Mn5Ir4 (I4/mmm, #139) by HSE12s (remark: not the ground state; doubtful) => volume 15.4 Å³ per atom
Ti8Co3Ag (P4/mmm) by HSE06 => density of states within about 0.4 eV of the Fermi level 0.519 states/eV per atom, spin polarisation near the Fermi level 10.57 %, largest spin moment on one atom 1.604 μB
C10H6N2O4 (P-1, #2), under 3 GPa pressure by HSE06+D3(BJ) => computed smallest direct gap 2.845 eV
FeNiS (P-3m1) by rev-vdW-DF2 => density 6.421 g/cm³, mean distance to the nearest neighbour 2.166 Å, lattice constant a 3.731 Å, lattice constant c 6.291 Å, mean distance from the S site to its 7 nearest neighbours 2.225 Å
Sc6Zr3SO2 (C2/m) by r2SCAN => volume 19.0 Å³ per atom
C24H12F6 (P-1) by DD-RSH-CAM => computed smallest direct gap 3.538 eV
C46H26Br6N8O12 (P-1, #2), under 1.5 GPa pressure by PBEsol+D3 => computed band gap 1.26 eV
Li7Nb12O24 (P-1, #2) by SG4 => computed band gap 0.00 eV
vanadium aluminum carbide MAX phase (P6_3/mmc, #194), under biaxial strain of -1.6% in the (11-20) plane by PBEsol => computed band gap 0.00 eV [measured: unstrained V2AlC (MAX phase, P63/mmc): band gap = 0 eV (a metal, no gap)]
CoNi2AuIn2 (P-4m2, #115) by HSE06 (remark: not the ground state) => energy of formation -0.06 eV per atom
Sc2AsSb (Imma, #74) by SevenNet-l3i5 (machine-learned potential) => transverse speed of sound in a polycrystal 2.426 km/s, elastic Debye temperature 283.9 K
Cr4GaTe4Se4 (F-43m, #216), keeping the Mo4GaTe4Se4 lattice by PBEsol => density of states within about 0.4 eV of the Fermi level 0.572 states/eV per atom, spin polarisation near the Fermi level -22.60 %, largest spin moment on one atom 0.293 μB